Calculated properties

At the r2SCAN meta-GGA level, La2PtGe3 (Fmmm) shows a worst-axis ρ_0λ of 26.4 ×10⁻¹⁶ Ω m².
At the r²SCAN+rVV10 level, YBi3 (Pmm2) shows a worst-axis ρ_0λ of 165 ×10⁻¹⁶ Ω m².
At the r2SCAN meta-GGA level, CoCu (R-3m) shows a worst-axis ρ_0λ of 12.3 ×10⁻¹⁶ Ω m².
At the r2SCAN meta-GGA level, Ni12GeB5 (Immm) shows a worst-axis ρ_0λ of 19.6 ×10⁻¹⁶ Ω m².
At the r²SCAN+rVV10 level, Ba3GaO (Pnma) shows a worst-axis ρ_0λ of 25.8 ×10⁻¹⁶ Ω m².
According to r2SCAN meta-GGA, NbCoNi (Cmcm) has a worst-axis ρ_0λ of 28.9 ×10⁻¹⁶ Ω m².
According to r2SCAN meta-GGA, La3NiSi3 (Imm2) has a worst-axis ρ_0λ of 90.8 ×10⁻¹⁶ Ω m² and a transport spin polarization of 31 %.
According to r2SCAN meta-GGA, Ti6CN2 (P42/mnm) has a worst-axis ρ_0λ of 18.9 ×10⁻¹⁶ Ω m².
According to r2SCAN meta-GGA, V4AlC2Sb (P-6m2) has a worst-axis ρ_0λ of 47.6 ×10⁻¹⁶ Ω m².
At the r2SCAN meta-GGA level, CaIrIn6 (P4/mmm) shows a worst-axis ρ_0λ of 18.8 ×10⁻¹⁶ Ω m².
At the r2SCAN meta-GGA level, BaCu2BSe4 (I-42m) shows a worst-axis ρ_0λ of 30.5 ×10⁻¹⁶ Ω m².
At the r2SCAN meta-GGA level, Y4Ag2AuGa (R-3m) shows a worst-axis ρ_0λ of 18.2 ×10⁻¹⁶ Ω m².
According to r2SCAN meta-GGA, LaMgCu2Zn (I-4m2) has a worst-axis ρ_0λ of 10.4 ×10⁻¹⁶ Ω m².
According to r2SCAN meta-GGA, Sr3Ga3Si (C2/m) has a worst-axis ρ_0λ of 133 ×10⁻¹⁶ Ω m².
At the r²SCAN+rVV10 level, HfVTe4 (P2/m) shows a worst-axis ρ_0λ of 126 ×10⁻¹⁶ Ω m² and a transport spin polarization of -49 %.
At the r2SCAN meta-GGA level, Mg8RuGa2 (C2/m) shows a worst-axis ρ_0λ of 20.1 ×10⁻¹⁶ Ω m².
According to r2SCAN meta-GGA, Ti3Pd4P4 (Pm) has a worst-axis ρ_0λ of 132 ×10⁻¹⁶ Ω m².
According to r2SCAN meta-GGA, CrFe5 (C2/m) has a worst-axis ρ_0λ of 13.7 ×10⁻¹⁶ Ω m² and a transport spin polarization of 23 %.
At the r2SCAN meta-GGA level, La2Zn4Ga3Sn (P-4m2) shows a worst-axis ρ_0λ of 34.2 ×10⁻¹⁶ Ω m².
According to r2SCAN meta-GGA, Y3Mg3ZnAl2 (P-62m) has a worst-axis ρ_0λ of 58.2 ×10⁻¹⁶ Ω m².
At the r2SCAN meta-GGA level, Mg2AuGa2 (C2/m) shows a worst-axis ρ_0λ of 23.3 ×10⁻¹⁶ Ω m².
At the r2SCAN meta-GGA level, ScZrAl (I4mm) shows a worst-axis ρ_0λ of 26.9 ×10⁻¹⁶ Ω m².
According to r2SCAN meta-GGA, LiFeP (P4/nmm) has a worst-axis ρ_0λ of 142 ×10⁻¹⁶ Ω m².
At the r2SCAN meta-GGA level, Ba2ZnGa4Ge3 (P-4m2) shows a worst-axis ρ_0λ of 198 ×10⁻¹⁶ Ω m².